beta-Ga₂O₃, As replacing Ga, octahedral Ga site, charge +2, no free-carrier scattering, 1e20 defects/cm³, 300 K, relaxation-time approximation by r2SCAN + T-matrix and Boltzmann transport (remark: this method missed its lab check on dopants that give free carriers; the defect's scattering is probably a little low) -> phonon frequency (below which 50% of the heat is carried) 2.2 THz, phonon mean free path (below which 50% of the heat is carried) 85 nm
amorphous In-Ga-Zn oxide (In:Ga:Zn = 1:1:4), Zn atom (bonded to 4 O; 3.91 Å from the defect) at an O vacancy (charge 0; the missing O was bonded to 1 In and 3 Zn; nearest metals Zn at 1.5 Å, Zn at 1.7 Å, Zn at 1.8 Å, In at 2.3 Å and Zn at 3.3 Å) by r2SCAN (remark: not checked against measurements; a learned potential made the glass; with the core hole its sign may differ) -> initial-state Zn 1s binding-energy shift (relative to its element's mean in the defect-free film) 0.33 eV, initial-state Zn 1s binding-energy shift (relative to the same atom without the defect) 0.18 eV
CoTe₂ in #164, r2SCAN structure by r2SCAN + SOC + Boltzmann transport with a constant mean free path (remark: the same calculation in r2SCAN missed its lab check; without dispersion, so weakly bound layers or chains may lie too far apart; so anisotropic that a polycrystal's value can lie far from the mean) -> ordinary weak-field Hall coefficient at 295 K (negative if electron-like) (field along a) 2.51 ×10⁻¹⁰ m³/C, ordinary weak-field Hall coefficient at 295 K (negative if electron-like) (field along c) 4.26 ×10⁻¹⁰ m³/C, ordinary weak-field Hall coefficient at 295 K (negative if electron-like) (averaged over directions) 3.09 ×10⁻¹⁰ m³/C
amorphous In-Ga-Zn oxide (In:Ga:Zn = 2:1:1), O atom (bonded to 2 In, 1 Ga and 1 Zn; 3.58 Å from the defect) at interstitial H (charge +1; as a hydroxyl; nearest metals In at 2.6 Å, In at 2.8 Å, In at 2.8 Å, In at 3.0 Å and Ga at 3.1 Å) by HSE06 on r2SCAN geometries (remark: such values missed their lab check; a learned potential made the glass) -> quadrupole coupling C_Q of ¹⁷O 5.07 MHz
PH₃ adsorption complex on clean Al(111), coverage 0.91 per nm², intact by r2SCAN+rVV10 -> deformation energy of the surface 0.02 eV, deformation energy of the adsorbate 0.05 eV, interaction energy of the deformed adsorbate and surface -0.52 eV, nonlocal dispersion term of the adsorption energy -0.15 eV, zero-point energy change on adsorption 0.06 eV, highest harmonic wavenumber of the adsorbate 2411 cm-1
Mo-substitutional Fe in freestanding ML 2H-MoTe₂ by HSE06 (remark: such values missed their lab check) -> transition level above valence band (+2/+1) -0.32 eV, transition level below conduction band (+2/+1) 1.89 eV, transition level relative to the vacuum level (+2/+1) -5.53 eV, transition level above valence band (+1/0) 0.34 eV, transition level below conduction band (+1/0) 1.23 eV, transition level relative to the vacuum level (+1/0) -4.87 eV
pair of neutral Mg and Pt atoms in vacuum, lowest electronic state found, spin-unrestricted by scalar-relativistic Hartree-Fock (remark: unlike r2SCAN's) -> net number of unpaired spins (1.2 Å apart) 2, net number of unpaired spins (1.3 Å apart) 2, net number of unpaired spins (2 Å apart) 2, net number of unpaired spins (2.2 Å apart) 2
gas-phase reaction Mo(O)HBr3 → MoOBr2 + HBr by ωB97M-V (remark: the program warned about an electronic state) -> magnitude of the transition state's imaginary frequency 347 cm-1, Mo-H distance in the transition state (breaking bond) 1.956 Å, Mo-Br distance in the transition state (breaking bond) 2.620 Å, Br-H distance in the transition state (forming bond) 1.552 Å